DFT results

RPBE on rescaled rev-vdW-DF2 geometries gives H_Mo in Mo(100) (site depth 4.6 Å) (H at the side of the vacancy, vacancy formation included) (remark: the same calculation in rev-vdW-DF2 missed its lab check on pure metals) an E_f(H_Mo) with μ_H = ½ E(H2, g) and μ_Mo from bulk Mo of 2.92 eV.
RPBE on rescaled rev-vdW-DF2 geometries predicts that Zr substituting for one Al atom at a depth of 4.2 Å in Al/Ni-terminated NiAl(110) (remark: the same calculation in rev-vdW-DF2 missed its lab check on pure metals) has an energy to replace one aluminum atom with zirconium using the elemental solids as reservoirs of 0.99 eV.
PBEsol on r2SCAN geometries predicts that Zr on W's site in amorphous Ru46W28N26 (mean over sites) (remark: not checked against measurements; a learned potential made the glass; only 2 sites gave a value) has a site-substitution energy against elemental bulk Zr and W of -1.77 eV.
BEEF-vdW on rescaled rev-vdW-DF2 geometries gives Sn on one top-plane Si site of the Si-terminated hexagonal MoSi2(10-11) surface (remark: the same calculation in rev-vdW-DF2 missed its lab check on pure metals) an energy change on replacing one silicon atom with tin (source: solid α-tin, sink: solid silicon) of -0.46 eV and an energy of the impurity at this site relative to the same kind of site 4.5 Å deep (negative means more stable here) of -2.66 eV.
RPBE on rescaled rev-vdW-DF2 geometries gives Pt at one N site 2.1 Å deep in the TiN(100) slab (remark: the same calculation in rev-vdW-DF2 missed its lab check on pure metals) a substitutional energy of Pt in place of N (Pt from bulk Pt, N to NH3 gas − 3/2 H2) of 5.25 eV and an energy of the impurity at this site relative to the same kind of site 4.3 Å deep (negative means more stable here) of -0.29 eV.
rev-vdW-DF2 gives the Si-terminated ZrSi2(021) surface with one Si atom at 5.3 Å depth replaced by Sn (c < a < b setting) (remark: this method missed its lab check on pure metals; not fully relaxed) an energy change on replacing one silicon atom with tin (source: solid α-tin, sink: solid silicon) of 0.65 eV.
rev-vdW-DF2 predicts that Sc_Ti in Al3Ti(110) (Al-terminated, site depth 4.0 Å) (remark: this method missed its lab check on pure metals) has an energy to replace one titanium atom with scandium using the elemental solids as reservoirs of 0.14 eV.
rev-vdW-DF2 predicts that Mn in place of one Ru atom 0.8 Å below the stepped Ru(10-15) surface (remark: this method missed its lab check on pure metals; its moment differs between functionals, so its structure may too) has a substitutional formation energy referenced to a free Mn atom and solid Ru of -4.15 eV and an energy of the impurity at this site relative to the same kind of site 3.9 Å deep (negative means more stable here) of -0.25 eV.
BEEF-vdW on rescaled rev-vdW-DF2 geometries gives Cu-for-N substitution at one site 4.8 Å below the N-terminated epsilon-TaN(10-11) surface (remark: the same calculation in rev-vdW-DF2 missed its lab check on pure metals) a substitutional energy of Cu in place of N (Cu from bulk Cu, N to NH3 gas − 3/2 H2) of 6.50 eV.
RPBE on r2SCAN geometries predicts that La substituting for Zr in amorphous Ni50Zr50 (site average) (remark: not checked against measurements; a learned potential made the glass; only 2 sites gave a value) has a site-substitution energy against elemental bulk La and Zr of 0.86 eV.
RPBE on rescaled rev-vdW-DF2 geometries gives Ir in place of one Ta atom 3.3 Å below the Si-terminated TaSi2(10-12) surface (remark: the same calculation in rev-vdW-DF2 missed its lab check on pure metals) an energy to replace one tantalum atom with iridium using the elemental solids as reservoirs of 0.67 eV and an energy of the impurity at this site relative to the same kind of site 4.2 Å deep (negative means more stable here) of -0.38 eV.
RPBE on rescaled rev-vdW-DF2 geometries gives one Zn atom replacing an Ti atom in the topmost plane of the C54-TiSi2(131) surface terminated by both Si and Ti (indices refer to a cell with a < b < c) (remark: the same calculation in rev-vdW-DF2 missed its lab check on pure metals) an energy to replace one titanium atom with zinc using the elemental solids as reservoirs of 1.04 eV and an energy of the impurity at this site relative to the same kind of site 4.6 Å deep (negative means more stable here) of -1.97 eV.
RPBE on rescaled rev-vdW-DF2 geometries predicts that the Si-terminated CoSi2(111) surface with one Si atom at 4.5 Å depth replaced by Pd (remark: the same calculation in rev-vdW-DF2 missed its lab check on pure metals; the thin clean slab is slightly more stable with its upper planes slid) has an energy to replace one silicon atom with palladium using the elemental solids as reservoirs of 0.76 eV and an energy of the impurity at this site relative to the same kind of site 6.1 Å deep (negative means more stable here) of -0.01 eV.
BEEF-vdW on rescaled rev-vdW-DF2 geometries gives Sn_Si in ScSi(010) (Sc-terminated, site depth 0.4 Å) (c < a < b setting) (remark: the same calculation in rev-vdW-DF2 missed its lab check on pure metals) an energy change on replacing one silicon atom with tin (source: solid α-tin, sink: solid silicon) of 0.54 eV.
r2SCAN+rVV10 on rescaled rev-vdW-DF2 geometries predicts that Pd in place of one Ni atom 5.0 Å below the Ni/Si-terminated NiSi(010) surface (axes b < a < c) (remark: the same calculation in rev-vdW-DF2 missed its lab check on pure metals) has a substitution energy ΔE_sub (Pd source: solid Pd, Ni sink: bulk ferromagnetic Ni) of 0.25 eV.
rev-vdW-DF2 gives substitutional Mg at the Ti site 3.1 Å below the Si/Ti-terminated TiSi(210) surface (b < c < a setting) (remark: this method missed its lab check on pure metals) an energy to replace one titanium atom with magnesium using the elemental solids as reservoirs of 2.12 eV and an energy of the impurity at this site relative to the same kind of site 5.1 Å deep (negative means more stable here) of -0.18 eV.